PdAsSe (Immm, no. 71), at 20 GPa by PBE+D3(BJ) -> lattice constant a 3.546 Å, lattice constant b 5.264 Å, lattice constant c 10.05 Å, density 9.218 g/cm³, mean distance to the nearest neighbour 2.542 Å, shortest distance from Pd to its first shell of neighbours 2.533 Å; vs lab value: PdAsSe (kalungaite, Pa-3) at ambient pressure: density 7.59 g/cm³ (calculated from X-ray cell, natural mineral)
In4PBi3 (Amm2, no. 38), -0.5% [010] uniaxial strain by MACE-MPA-0 (machine-learned potential) -> energy relative to the unstrained cell 0.055 meV/atom, uniaxial stress, positive in tension -0.117 GPa
Fe2PtPd3Ni2 (Pmm2, no. 25), +1.6% biaxial strain in (001), no Poisson relaxation by SevenNet-l3i5 (machine-learned potential) -> energy relative to the unstrained cell 8.344 meV/atom, mean in-plane stress, positive in tension 6.028 GPa
ordered AlP0.75As0.25 (Amm2, no. 38), (001) plane strained biaxially by +1% by GW (G₀W₀@PBE) (remark: doubtful: the step to a band edge, which was taken from another method's bands, may not hold here) -> theoretical band gap 2.08 eV
CsRbGe2Cl6 (Pm), +0.8% uniaxial strain along [100] by PBEsol -> volume 31.3 Å³ per atom
Hf2TiN2O (I4/mmm, no. 139), at 4 GPa by PBEsol -> density of states within about 0.2 eV of the Fermi level 0.453 states/eV per atom
InF3 (indium fluoride) (P-3m1, no. 164) by r2SCAN -> theoretical band gap 4.17 eV; vs lab value: InF3 (R-3c): band gap 8.2 eV
YbC6 (P63/mmc), -1.5% biaxial strain in the (0001) plane by PET-OMat-S (machine-learned potential) -> volume 9.7 Å³ per atom
TiNb3C2N2 (P3m1), +1% biaxial strain in the (0001) plane by r2SCAN -> volume 11.2 Å³ per atom
TaNbVSi6 (P2) by PBEsol -> density of states within about 0.2 eV of the Fermi level 0.429 states/eV per atom
CuZnSn2O6 (R3) by PBE+D3 -> volume 11.8 Å³ per atom
WMo3S4Se4 (P3m1, no. 156) by GFN1-xTB (tight binding) (remark: doubtful: it relaxed to a cell whose proportions differ from the given one's by over 8%) -> theoretical band gap 0.09 eV
Co3Sn3Si (Cm, no. 8), +2% biaxial strain in (001), no Poisson relaxation by r2SCAN -> mean distance to the nearest neighbour 2.425 Å, shortest distance from Co to its first shell of neighbours 2.268 Å, longest distance from Co to its first shell of neighbours 3.024 Å
Sr2PtTeO6 (I4/m) by SevenNet-l3i5 (machine-learned potential) -> formation energy -1.63 eV per atom
TiSn3S4Se4 (C2/m, no. 12) by r2SCAN -> volume 24.5 Å³ per atom
Li3Ti2SbO6 (C2/m) by PBE -> formation energy -2.07 eV per atom
RuPdNi2Ge4 (Pm) by MACE-MPA-0 (machine-learned potential) -> lowest optical phonon at the zone centre (negative if imaginary) 87.34 cm⁻¹
Na4MoWO8 (F-43m), +2.4% uniaxial strain along [110], other dimensions held by PBEsol -> hole mass (harmonic mean over directions) 4.496 m_e, energy relative to the unstrained cell 1.796 meV/atom, uniaxial stress, positive in tension 2.079 GPa
Pb2Sn4S3Se3 (P2/m, no. 10), (001) plane strained biaxially by +0.8% by MACE-MPA-0 (machine-learned potential) -> volume 27.4 Å³ per atom
Ti2CoNiSi2 (P21/m, no. 11) by r2SCAN (remark: doubtful: the average over energy may be far from the value at the Fermi level itself, and can even change the other way) -> density of states within about 0.4 eV of the Fermi level 0.651 states/eV per atom
Al2PSb (Ima2) by PBE -> formation energy -0.32 eV per atom
Sn3GeS2Se6 (P-3m1, no. 164) by LDA -> volume 23.0 Å³ per atom
RuNiCu2 (R3m) by MACE-MPA-0 (machine-learned potential) (remark: without LO-TO splitting) -> highest zone-center phonon 233 cm⁻¹
ScGaMgO4 (R3m, no. 160) by LAK -> hole mass (harmonic mean over directions) 1.458 m_e
ZrSnS4 (Cmmm) by PET-OMat-S (machine-learned potential) -> volume 23.7 Å³ per atom
Na2NiCl4 (I41/amd) by PBEsol -> lattice constant a 7.771 Å, lattice constant c 10.46 Å, density 2.592 g/cm³, mean distance to the nearest neighbour 2.386 Å, shortest distance from Ni to its first shell of neighbours 2.232 Å, longest distance from Ni to its first shell of neighbours 2.232 Å
wurtzite beryllium telluride by GW (G₀W₀@PBEsol) -> theoretical band gap 2.96 eV; vs lab value: BeTe (F-43m): band gap 2.8 eV
fluorite cadmium fluoride by SevenNet-0 (machine-learned potential) -> bulk modulus 88 GPa; vs lab value: bulk modulus 100.56 GPa (fluorite, 295 K, isothermal, ultrasonic pulse)
Sn2WMoS8 (Pmm2, no. 25) by PBEsol -> lattice constant a 3.363 Å, lattice constant b 10.65 Å, lattice constant c 6.525 Å, density 5.499 g/cm³, mean distance to the nearest neighbour 2.427 Å
rhombohedral BiFeO3 (R3c) by LDA (remark: doubtful: it includes the strain energy of another functional's geometry) -> formation energy -1.49 eV per atom
GeSSe, sheet, uniaxial strain of +2.4% in the sheet plane, transverse to the shortest primitive vector by PBE -> energy relative to the unstrained cell 3.696 meV/atom, uniaxial stress, positive in tension 1.321 N/m
C-type lutetium pyrosilicate, uniaxial strain ∥ [100]: +2.4%, transverse dimensions constant by PBEsol -> static dielectric constant 9.3